Formula; Space group; Case; Method; Remark; Result; experiment
TlInSe₂ (0001); P6₃/mmc; -; r2SCAN+rVV10; -; ionization potential 4.26 eV; -
CuAmO₂; R3̄m; -; DFT (r2SCAN); -; "maximum local magnetic moment 5.45 Bohr magnetons; magnetisation μ0M 0.00 T; energetic preference for ferromagnetism over the lowest-lying alternative ordering -4 meV per magnetic atom"; -
NaSr₅GeSe₅; P4̄2m; -; hybrid DFT (HSE06); -; calculated band-gap energy 0.30 eV; -
CuHgBeAlTe₄; Pc; -; r2SCAN+rVV10; -; average volume per atom 27.4 Å³ per atom; -
kesterite Cu₂CdGeS₄; -; -; r2SCAN+rVV10; -; bulk modulus B 80 GPa; -
SnO(SO₄); Pnna; -; hybrid DFT (HSE06); -; "calculated minimum direct band gap 4.75 eV; calculated band-gap energy (incl. SOC) 4.75 eV; decomposition energy ΔEd (compound minus competing phases) 23 meV per atom"; -
CaBeO₂; P3₁21; -; DFT (r2SCAN); -; E_form -3.06 eV per atom; -
LiAsTeO₆; P321; -; r2SCAN+rVV10; -; bulk modulus B 137 GPa; -
Zn11Fe4PtI32; P1; -; r2SCAN+rVV10; -; "modulus of rigidity 5 GPa; E 13 GPa"; -
PdHfTi₂S₆; P312; -; DFT (r2SCAN); -; "modulus of rigidity 30 GPa; E 80 GPa"; -
CeCmO4; P4/nmm; -; DFT (r2SCAN); -; "modulus of rigidity 53 GPa; E 145 GPa"; -
barite (BaSO₄); -; -; DFT-PBEsol; -; "modulus of rigidity 14 GPa; E 38 GPa"; shear modulus = 22.8 GPa (barite, isotropic polycrystal average), Young's modulus = 57.8 GPa (barite, polycrystal, natural massive barite)
CaGa4; C2/m; -; DFT (r2SCAN); -; E_form -0.42 eV per atom; -
Sc₂Ir₂O₇; Fd3̄m; -; DFT (r2SCAN); -; average volume per atom 10.9 Å³ per atom; -
GdCuHg₂Cd₁₂S₁₆; I4̄2m; -; r2SCANh; -; average volume per atom 25.2 Å³ per atom; -
ScCoSi; Pnma; (101) surface; DFT (r2SCAN); on (101), nearest to Co; r2SCAN dissociative adsorption energy of CH₄ (adjacent fragments) -0.50 eV; -
SnSiS₃; P1; -; r2SCAN+rVV10; -; net magnetization 0.00 μ_B/atom; -
ReSiB (105); I4mm; -; DFT (r2SCAN); -; γ_surf 2.58 J/m2; -
Ag₁₄Sb₁₂O₃₇; R3; -; DFT (r2SCAN); -; "volumetric mass density 7.03 g/cm³; decomposition energy ΔEd (compound minus competing phases) 39 meV per atom"; -
KMnW₂O₈; P1̄; u: Mn 0 W 0; r2SCAN+U with 0 eV on Mn and 0 eV on W; -; "OER overpotential 0.40 V; ΔG_O* − ΔG_OH* 1.63 eV; ΔG(*OH) 1.15 eV"; -
Ba₈Sr₈Ca₇GdBiMo₇O₄₈; P1; -; DFT (r2SCAN); the magnetic order is undecided; net magnetization 0.09 μ_B/atom; -
CaAgSF; Pcca; -; r2SCAN+rVV10; -; E_form -2.26 eV per atom; -
Cs3Al2H3F6; P63/mmc; -; r2SCAN+rVV10; -; calculated minimum direct band gap 5.52 eV; -
tetragonal perovskite RbCdF₃; -; -; hybrid DFT (HSE06); -; calculated band-gap energy 5.28 eV; -